PBEsol+DMFT run on Ba2NbSnO6 [P4/mmm] finished: largest screened d-shell local moment in the paramagnetic phase = 0.634 Bohr magnetons, instantaneous d-shell moment (maximum over sites) = 1.511 Bohr magnetons, ratio of the quasiparticle effective mass to the band mass = 1.792
PBEsol+DMFT run on W4Ru3Co [I4/mmm] finished: largest screened d-shell local moment in the paramagnetic phase = 0.205 Bohr magnetons, instantaneous d-shell moment (maximum over sites) = 1.531 Bohr magnetons, ratio of the quasiparticle effective mass to the band mass = 1.145
PBEsol+DMFT run on Fe2Co3Ge [P-3m1] finished: largest screened d-shell local moment in the paramagnetic phase = 2.552 Bohr magnetons, instantaneous d-shell moment (maximum over sites) = 2.764 Bohr magnetons
PBEsol+DMFT run on Fe2Co3Ni2 [R3m] finished: largest screened d-shell local moment in the paramagnetic phase = 1.817 Bohr magnetons, instantaneous d-shell moment (maximum over sites) = 2.392 Bohr magnetons
PBEsol+DMFT run on NiCr2SnO6 [R3], +1.5% biaxial strain in the (11-20) plane, other dimensions held finished: largest screened d-shell local moment in the paramagnetic phase = 2.944 Bohr magnetons, instantaneous d-shell moment (maximum over sites) = 3.075 Bohr magnetons
PBEsol+DMFT run on RbCrSe2O8 [P-3] finished: largest screened d-shell local moment in the paramagnetic phase = 2.922 Bohr magnetons, instantaneous d-shell moment (maximum over sites) = 3.064 Bohr magnetons
PBEsol+DMFT run on FeIr3 [Pm-3m] finished: largest screened d-shell local moment in the paramagnetic phase = 0.820 Bohr magnetons, instantaneous d-shell moment (maximum over sites) = 2.045 Bohr magnetons, ratio of the quasiparticle effective mass to the band mass = 1.407
PBEsol+DMFT run on Fe3B [Pnma], +0.5% uniaxial strain along [001] finished: largest screened d-shell local moment in the paramagnetic phase = 1.265 Bohr magnetons, instantaneous d-shell moment (maximum over sites) = 2.108 Bohr magnetons, ratio of the quasiparticle effective mass to the band mass = 2.367